When a Ga atom (neighbours O at 1.83, 1.88 and 1.95 Å; H at 1.57 and 1.98 Å; nearest metal Zn at 3.02 Å; 1.57 Å from the defect) at an O vacancy holding two H (charge 0; as two H on metals; the missing O was bonded to 3 Ga; nearest metals Ga at 1.8 Å, Ga at 2.0 Å, Ga at 2.4 Å, Ga at 2.8 Å and Zn at 3.2 Å) in non-crystalline In–Ga–Zn oxide with [In]:[Ga]:[Zn] = 1:4:1 is calculated with LAK ΔSCF on r²SCAN geometries (remark: not checked against measurements; a learned potential made the glass), the Ga 2p core-level shift (CLS) from the mean Ga binding energy in the pristine film is -0.14 eV.
We ran B2GP-PLYP-D3(BJ)//ωB97X-D3(BJ) on the gas-phase dissociative electron attachment e⁻ + HCOOMe → CH2OCHO + H⁻ (parent molecule: methyl formate) (remark: not checked against measurements) and found that its thermochemical reaction threshold ΔE(0 K) is 3.63 eV.
We ran r²SCAN on an O atom (neighbours Zn at 2.02 Å (which has 4 O), In at 2.10 Å (5 O), In at 2.32 Å (6 O), In at 2.57 Å (7 O); 2.91 Å from the defect) at an O vacancy (charge +1; the missing O was bonded to 2 In and 1 Ga; nearest metals Ga at 1.9 Å, In at 2.2 Å, In at 2.6 Å, In at 3.5 Å and In at 3.7 Å) in non-crystalline In–Ga–Zn oxide with [In]:[Ga]:[Zn] = 3:1:1 (remark: a learned potential made the glass; it may ionize in a larger cell; this form is never the stable one in HSE06) and found that its l = 0 component of the spin population in the atom's PAW augmentation sphere is 0.006 electrons and its p contribution to the atom's net spin in its projector augmented-wave (PAW) sphere is 0.032 electrons.
When C_O-N_O in α-quartz SiO₂ (charge 0, spin 1/2, about C1 symmetry, nucleus: O with 2 Si at 1.61 to 1.62 Å, 2.81 Å from the atom with the most spin) is calculated with HSE, the oxygen-17 hyperfine interaction tensor eigenvalue closest to zero is -21.6 MHz, the intermediate-magnitude principal value of the ¹⁷O hyperfine tensor is -21.8 MHz, the largest-magnitude principal value of the ¹⁷O hyperfine tensor is -29.3 MHz and the core-polarization contribution to the ¹⁷O isotropic hyperfine coupling constant is 1.37 MHz.
We ran transition-state theory on optB88-vdW//r²SCAN+rVV10 on the reaction [S]* + HfCpCl3 → Cl* + [S]Hf(C5H5)Cl2* (HfCpCl3 = trichloro(cyclopentadienyl)hafnium) at a full inhibitor layer of butanethiol (bound by BuSH → C4H9* + S* + ½ H2; 2.7 per nm²) on bare W(110) (1.48 nm² cell, gas at 10 Pa) (remark: not checked against measurements; an unconfirmed saddle; the top may be a constrained point on the way into the layer; with estimated vibrations) and found that its log10(k/s⁻¹) from the adsorbed state at 250 °C is 6.2.
When the reaction cyclo[C(CH2CH3)CH2CHCHCHCH]* → PhEt* + H* on Mo(110) (PhEt: ethylbenzene) is calculated with RPBE//rev-vdW-DF2 (remark: not checked against measurements), the reaction energy at infinite separation of the adsorbed species is -1.03 eV.
When hexagonal Si2 Ta1 (P6₂22) is calculated with RPBE on rescaled r²SCAN geometries, the bulk N(EF) is 0.338 states/(eV atom).
When a full inhibitor layer of 2,2,6,6-tetramethyl-3,5-heptanedione (enol) (bound by Hthd + NH2* → C11H19O2* + NH3) on a-Si₃N₄ with 4.3 NH₂/nm² and 4.3 NH/nm² (surface cell area 1.16 nm², 1.7 molecules nm⁻²) is calculated with r²SCAN+rVV10 (remark: one patch of a glass that a learned potential made; the slab has a lower form; this layer may not form), the mean surface-adsorbate O-Si bond length is 1.68 angstrom, the mean fragment charge (Bader) for the largest adsorbed piece of a molecule is -0.89 e and the Δμ per cell vs. the uninhibited surface (positive for positive end outward) is 0.13 e Å.
When rhombohedral As2 Ba1 Cu4 (R3̄m) (r2SCAN-relaxed structure) is calculated with HSE, the areal ballistic conductance for transport normal to the (0001) plane is 0.134 ×10¹⁵ S/m², the areal ballistic conductance for transport normal to the (101̄0) plane is 0.176 ×10¹⁵ S/m², the areal ballistic conductance for transport normal to the (112̄0) plane is 0.175 ×10¹⁵ S/m² and the areal ballistic conductance for transport normal to the (101̄1) plane is 0.177 ×10¹⁵ S/m².
When an O atom (bonded to 3 In and 1 Zn at 2.14 to 2.21 Å) in non-crystalline In–Ga–Zn oxide with [In]:[Ga]:[Zn] = 3:1:2 (undefected host, quenched structure no. 4) is calculated with r²SCAN with semicore states (remark: such values missed their lab check; a learned potential made the glass), the ¹⁷O C_Q is -2.79 MHz.
When bis(2,4-dimethylpentadienyl)ruthenium adsorbed on amorphous HfO2 with 6.7 OH per nm² (1.19 nm² cell, gas at 10 Pa) is calculated with transition-state theory on ωB97M-V//r²SCAN+rVV10 (remark: not checked against measurements; one patch of a glass that a learned potential made), the log10(equilibrium coverage) of the molecularly adsorbed species at 250 °C, as a fraction of sites and with reactions neglected is -0.1.
We ran r²SCAN ΔSCF on r²SCAN+rVV10 geometries on an F atom (bonded to 4 Mg of the surface) of reacted F2 (split into 2 × F (on Mg)) on bare (100) face of MgO (adsorbed at a surface density of 0.71 × 10¹⁴ per cm²) (remark: its lab check passed, but had no case like this; other products may be lower) and found that its F 1s core ionization energy (relative to the vacuum level of the surface with no adsorbate, calibrated using one experimental peak) is 689.83 eV.
When an O atom (neighbours In at 2.07 Å (which has 5 O), In at 2.09 Å (6 O), In at 2.20 Å (6 O); 3.6 Å from the defect) at an O vacancy (charge 0; the missing O was bonded to 2 In, 1 Ga and 1 Zn; nearest metals In at 1.6 Å, In at 2.0 Å, Zn at 2.5 Å, Ga at 2.8 Å and Zn at 3.6 Å) in non-crystalline In–Ga–Zn oxide with [In]:[Ga]:[Zn] = 5:1:3 (spectrum broadened by 1 eV, photon energies calibrated using the experimental ZnO peak) is calculated with r²SCAN with half a core hole (remark: such values missed their lab check; a learned potential made the glass), the X-ray absorption onset E_onset at the O K edge (0.25 Mb criterion) is 531.05 eV, the O K-edge XAS centroid (528–548 eV) is 538.06 eV, the photon energy of the 1st of 2 absorption maxima at the oxygen K edge is 533.7 eV and the O K-edge XAS peak position (peak 2 of 2) is 538.2 eV.
We ran GGA-PBEsol on hexagonal Li5 N3 Ni3 (P6̄2m) (r2SCAN-relaxed structure) and found that its a-axis ρ₀λ figure of merit in the constant-mean-free-path approximation is 184 ×10⁻¹⁶ Ω m², its product of bulk resistivity and electron mean free path for current along c, with constant mean free path is 3.99 ×10⁻¹⁶ Ω m² and its product of bulk resistivity and electron mean free path ρ0λ (constant λ, conductivity averaged over directions) is 11.5 ×10⁻¹⁶ Ω m².
When the gas-phase reaction HfCl4 + HOSiH2OSiH2OH → Hf(OSiH2OSiH2OH)Cl3 + HCl (path: direct proton transfer from the second OH; second reactant: a molecular model of a pair of neighbouring silanols; surface modeled: silica) is calculated with transition-state theory with Eckart tunneling on CCSD(T)//ωB97X-D3(BJ) (remark: not checked against measurements; overstated, as the saddle lies below the reactants; its basis overbinds saddles with such heavy atoms, so the barrier is probably too low), the log10 of the high-pressure-limit rate constant (cm³ molecule⁻¹ s⁻¹) at 100 °C is -9.6, the log10 of the high-pressure-limit rate constant (cm³ molecule⁻¹ s⁻¹) at 200 °C is -9.7, the log10 of the high-pressure-limit rate constant (cm³ molecule⁻¹ s⁻¹) at 300 °C is -10.3 and the log10 of the high-pressure-limit rate constant (cm³ molecule⁻¹ s⁻¹) at 400 °C is -11.0.
We ran ωB97M-V/SMD//B3LYP-D4 on the second transition state in the aqueous cleavage of the Si-Si bond of SiH2(OH)-SiH3 (a cluster model of silicon) by OH⁻ (3 further explicit waters, etchant at 1 mol/L, associative path; at this point: Si-Si breaks) and found that its Si-Si Wiberg bond order (bond to the leaving group) is 0.42, its IAO charge on the central Si atom is 1.22 e and its intrinsic atomic orbital (IAO) charge of the departing silicon is -0.16 e.
We ran optB88-vdW on rev-vdW-DF2 geometries on an ordered monolayer of the phosphonic acid C11H26NO3P (R-PO(OH)2 → RPO3H* + ½ H2, R = 11-aminoundecyl) on (0001) face of bare ruthenium (packing density 4.54 molecules/nm², 2 per supercell) (remark: not checked against measurements) and found that its ΔE_rxn per molecule (vs uncoated surface + gas, negative if favourable) is -3.53 eV.
When initially bare Si(100), with buckled dimers (p(2×2)), after adsorbing 1.7 HF per nm² (1.18 nm² cell) is calculated with HSE06//r²SCAN+rVV10 (remark: r2SCAN+rVV10 missed its lab check on level shifts), the modification-induced vacuum level shift, measured against the potential deep inside the slab is 0.23 eV.
When As-doped 2H-WS₂ (P63/mmc) with 1.56% of S sites substituted (5.7×10²⁰ cm⁻³) (bulk layered compound, periodic impurities in the neutral charge state, lattice vectors from r2SCAN+rVV10 before doping, SOC off) is calculated with TASK on r²SCAN+rVV10 geometries (remark: the same calculation in HSE06 missed its lab check), the hole optical effective mass along c from the rigid bands of the pristine host at equal carrier density is 0.914 mₑ and the optical mass m*_opt normal to c (undoped host, rigid bands, same hole concentration) is 0.675 mₑ.
When a random hcp Ru0.75Re0.25 alloy is calculated with r²SCAN, the lattice constant a is 2.723 angstrom, the lattice constant c is 4.292 Å, the ⟨r_Re-Re⟩, mean bond length is 2.701 angstrom, the ⟨d(Re-Ru)⟩ is 2.691 angstrom and the ⟨r_Ru-Ru⟩, mean bond length is 2.691 angstrom.
When the gas-phase reaction As(iPr)3 → As(iPr)2 + iPr is calculated with PBE0-D3(BJ), the initial-state As-C bond length for the ligand that is lost is 2.002 angstrom, the total Wiberg-Mayer bond index to the leaving ligand is 0.93, the relaxed force constant of the breaking bond is 209 N/m, the Bader charge of the leaving ligand in the reactant is -0.26 e and the ΔE_elec for dissociation into unrelaxed fragments is 283 kJ mol⁻¹.
We ran DFT-LDA on the perovskite phase of CaTiO₃ ((001) film coherently strained to SrVO₃, space group P21/m) (remark: not checked against measurements) and found that its strain energy with respect to the stress-free structure is 1.4 meV per formula unit, its mean of the two in-plane principal stresses (tension taken as positive) is 1.2 GPa and its epitaxial strain (biaxial, positive if tensile) is 0.25 %.
We ran transition-state theory on rev-vdW-DF2//r²SCAN+rVV10 (no better than guessing on published processes) on the initial uptake of bis(ethylcyclopentadienyl)ruthenium after the inhibitor butylphosphonic acid (100 Pa; a layer with a one-molecule gap in each cell wherever it stays, which leaves SiOCH with none) on bare TiN(100) versus methylated amorphous SiO2 (a model of SiOCH), with 2.8 Si-CH3 and 1.4 OH per nm² (p_precursor = 10 Pa) (remark: this method missed its lab check on sticking probabilities; first steps on ideal surfaces, not a film's selectivity; one patch of a glass that a learned potential made; the limits are for a further step that takes 1 s or no time; the slab may have a lower form; this approach missed its lab check on selectivity; uptake on SiOCH may be too high; uptake on TiN(100) may be too low) and found that its lower-bound estimate of the decadic logarithm of the uptake-rate ratio of TiN(100) to SiOCH at 150 °C is -60.5 and its log10(r_TiN(100)/r_SiOCH) upper bound (150 °C) is -57.6.
When the reaction 2 Ni(acac)2(g) + 8 Al(CH3)2Cl(g) → Ni2Al3(s) + 4 Al(acac)Cl2(g) + Al(CH3)3(g) + 13 CH3(g) (acac: acetylacetonate) is calculated with optB88-vdW//rev-vdW-DF2 (remark: this method missed its lab check, putting depositions too far uphill), the electronic energy change of the reaction, ΔE is 11.64 eV, the ΔG at 200 °C with each gas at 1 bar is 6.09 eV, the ΔG at 300 °C with each gas at 1 bar is 5.16 eV and the ΔG at 400 °C with each gas at 1 bar is 4.23 eV.